Computed values

When MnFe2Al (Fm-3m) (cell parameters taken from MnFe2Ga) is calculated with r²SCAN, the DOS within ~0.2 eV of EF is 0.912 states/eV per atom, the average Fermi velocity is 2.657 10⁵ m/s, the degree of spin polarisation around EF is -46.15 % and the maximum local spin moment is 2.715 Bohr magnetons. When TaAl (P21/m) is calculated with LDA, the DOS within ~0.2 eV of EF is 0.478 states/eV per atom and the average Fermi velocity is 4.346 10⁵ m/s. We ran WC on NbPtAl2 (P4/mmm) (+1.5% [001] uniaxial strain, lateral dimensions fixed) and found that its DOS within ~0.2 eV of EF is 0.464 states/eV per atom, its average Fermi velocity is 4.247 10⁵ m/s, its strain energy Es is 2.075 meV atom⁻¹ and its uniaxial tensile stress (negative in compression) is 2.747 GPa. We ran rVV10 on Tl3H2F (I4/mmm) (on the lattice of K3H2F) and found that its DOS within ~0.2 eV of EF is 0.115 states/eV per atom. We ran r2SCAN+rVV10 on MgScPtCu (F-43m) and found that its DOS within ~0.2 eV of EF is 0.531 states/eV per atom and its average Fermi velocity is 6.543 10⁵ m/s. We ran LDA on SrPdSb (P-6m2) (ε_[1-100] = +3%, uniaxial) and found that its DOS within ~0.2 eV of EF is 0.512 states/eV per atom, its average Fermi velocity is 5.707 10⁵ m/s, its strain energy Es is 6.589 meV atom⁻¹ and its uniaxial tensile stress (negative in compression) is 2.659 GPa. We ran HSE on CaPdAgSi2 (I-4m2) and found that its DOS within ~0.2 eV of EF is 0.345 states/eV per atom. We ran LDA on CsNa2Au3 (P4/mmm) and found that its DOS within ~0.2 eV of EF is 0.230 states/eV per atom. We ran r2SCAN-L on In2NP (R3m) and found that its DOS within ~0.2 eV of EF is 0.082 states/eV per atom. When TiZr5C3 (R3) is calculated with SG4, the DOS within ~0.2 eV of EF is 0.702 states/eV per atom. We ran r2SCAN+rVV10 on La2NiGa (P4/mmm) and found that its DOS within ~0.2 eV of EF is 0.727 states/eV per atom and its average Fermi velocity is 3.908 10⁵ m/s. We ran LDA on B4N3P (P3m1) and found that its DOS within ~0.2 eV of EF is 0.076 states/eV per atom. When Ru3Rh2Pt (P3m1) is calculated with LDA+SOC, the DOS within ~0.2 eV of EF is 1.136 states/eV per atom. When La2Cu2In (Immm) is calculated with HSE12s, the DOS within ~0.2 eV of EF is 0.641 states/eV per atom. We ran AM05 on MgTiZr2C (P4/mmm) and found that its DOS within ~0.2 eV of EF is 0.630 states/eV per atom. We ran GGA-PBEsol on Nb2CSi (Pmn21) and found that its DOS within ~0.2 eV of EF is 0.366 states/eV per atom, its Voigt–Reuss–Hill shear modulus is 98.07 GPa, its VRH-averaged elastic modulus E is 250.5 GPa, its Poisson's ratio (Hill) is 0.277, its longitudinal wave speed cL in a polycrystal is 6.870 km s⁻¹ and its speed of sound (shear waves, polycrystal) is 3.815 km s⁻¹.